DFT results

[PW6B95-D3(BJ)//ωB97X-D3(BJ)] the product complex of the gas-phase ligand exchange Al(CH3CH(CH3)O)(CH3)2 + SiH2Cl2 → Al(CH3)2Cl + SiH2ClOCH(CH3)2, singlet (remark: not checked against measurements): enthalpy at 298 K with respect to the infinitely separated reactants = -125.2 kJ mol⁻¹
[r²SCAN-D4//ωB97X-D3(BJ)] the gas-phase dissociative electron attachment e⁻ + FeOBr → FeO + Br⁻ (remark: not checked against measurements; the double hybrid and the other functionals disagree): thermochemical onset at 0 K = 0.15 eV
[ωB97X-D3(BJ)] gaseous Ag(C2H4), name: (ethylene)silver: Hirshfeld atomic charge of Ag = -0.05 e, Hirshfeld fragment charge q(C2H4) = 0.05 e, Hirshfeld spin population on the Ag atom = 0.91, Hirshfeld spin population on the ethylene ligand = 0.09
[hybrid DFT (HSE06)] GaAl7N8 in Cm, interstitial O, an ordered alloy (remark: a lower state may be missing; the host's gap may be too narrow; this method missed its lab check): transition level ε(+1/0) measured from the VBM = 1.05 eV, transition level ε(+1/0) measured down from the CBM = 4.18 eV, transition level ε(0/−2) measured from the VBM = 3.20 eV, transition level ε(0/−2) measured down from the CBM = 2.03 eV